First-principles data

Crystal, Case, Method, Result
wurtzite AlN with In on 8.33% of the cation sites, "stress-free, one quasi-random Al44In4N48 cell", r²SCAN+rVV10, "mean Z*⊥(Al), perpendicular to c 2.55 e; mean Z*zz of Al (z ∥ c) 2.69 e; mean Z*⊥(In), perpendicular to c 2.61 e; mean Z*zz of In (z ∥ c) 2.82 e; mean Z*⊥(N), perpendicular to c -2.55 e; mean Z*zz of N (z ∥ c) -2.70 e"
wurtzite AlN with Er on 41.7% of the cation sites, "stress-free, one quasi-random Al28Er20N48 cell", r²SCAN+rVV10, "mean Z*⊥(Al), perpendicular to c 2.65 e; mean Z*zz of Al (z ∥ c) 2.76 e; mean Z*⊥(Er), perpendicular to c 3.00 e; mean Z*zz of Er (z ∥ c) 3.22 e; mean Z*⊥(N), perpendicular to c -2.79 e; mean Z*zz of N (z ∥ c) -2.95 e"
wurtzite AlN alloyed with In at 16.7% of the cation sites, "zero pressure, one Al40In8N48 SQS", r²SCAN+rVV10, "mean Z*⊥(Al), perpendicular to c 2.56 e; mean Z*zz of Al (z ∥ c) 2.69 e; mean Z*⊥(In), perpendicular to c 2.64 e; mean Z*zz of In (z ∥ c) 2.88 e; mean Z*⊥(N), perpendicular to c -2.57 e; mean Z*zz of N (z ∥ c) -2.72 e"
w-AlN with 6.25% O on the anion sublattice and 2.08% compensating vacancies on the cation sublattice, "Al47N45O3 supercell, +1% biaxial strain in the (0001) film plane", r²SCAN+rVV10, "mean Z*⊥(Al), perpendicular to c 2.53 e; mean Z*zz of Al (z ∥ c) 2.69 e; mean Z*⊥(N), perpendicular to c -2.51 e; mean Z*zz of N (z ∥ c) -2.64 e; mean Z*⊥(O), perpendicular to c -2.00 e; mean Z*zz of O (z ∥ c) -2.55 e"